Computed values

Task: estimate the GGA-PBEsol result for Rb2GeClI3 (Immm, No. 71).
Answer: ΔH_f -1.27 eV/atom